First-principles data

DFT (PBEsol) gives the (110) facet of rock-salt NdN (film thickness 3.5 Å) a mean distance to the nearest neighbour of 2.175 Å, a distance between the film's outermost nuclei of 1.715 Å and a shortest distance between two atoms of 2.175 Å.